Computed values

HSE gives N_O in HfZrO4 (space group P21) (site 2a at 0.43 0.14 0.37) (remark: further charges may be stable) a zero-phonon line for electron capture in charge state 0 of 3.56 eV, a relaxation energy E_rel (electron capture, initial charge 0) of 1.33 eV, a mean phonon energy E_ph for capture of an electron by the 0 charge state of 54 meV, a lower bound on the HR factor for electron capture at charge 0 of 24.5, a classical activation energy for non-radiative electron capture by a centre of charge 0 of 0.93 eV and an E_em (radiative e⁻ capture, initial charge 0) of 2.22 eV.
r²SCAN+rVV10 with HSE06 band edges gives Cl on O's site in CrO3 (space group Ama2) (site 4b at 0.25 0.28 0.13) a zero-phonon transition energy for hole capture by the q = 0 defect of 1.72 eV, a reorganization energy for hole capture by the q = 0 defect of 0.81 eV, a mean phonon energy E_ph for capture of a hole by the 0 charge state of 55 meV, a classical energy barrier for hole capture by multiphonon emission at charge 0 of 0.25 eV, a free-to-bound emission peak (radiative hole capture, initial q = 0) of 0.91 eV and a free-to-bound emission linewidth at 300 K (hole capture in charge state 0) of 0.56 eV.
HSE predicts that As_Se in β-GeSe2 (site 4e at 0.43 0.17 0.4) has a zero-phonon transition energy for hole capture by the q = -1 defect of 1.45 eV, a reorganization energy for hole capture by the q = -1 defect of 0.30 eV, a mean phonon energy E_ph for capture of a hole by the -1 charge state of 27 meV, a classical energy barrier for hole capture by multiphonon emission at charge -1 of 1.12 eV, a free-to-bound emission peak (radiative hole capture, initial q = -1) of 1.15 eV and a free-to-bound emission linewidth at 300 K (hole capture in charge state -1) of 0.30 eV.
r²SCAN with HSE06 band edges predicts that K on Ba's site in BaHf(PO4)2 (space group C2/m) (remark: further charges may be stable) has a zero-phonon line for electron capture in charge state 0 of 5.15 eV, a relaxation energy E_rel (electron capture, initial charge 0) of 1.57 eV, a mean phonon energy E_ph for capture of an electron by the 0 charge state of 83 meV, a classical activation energy for non-radiative electron capture by a centre of charge 0 of 2.05 eV, an E_em (radiative e⁻ capture, initial charge 0) of 3.59 eV and a PL band width W(300 K) for electron capture by the 0 state of 0.89 eV.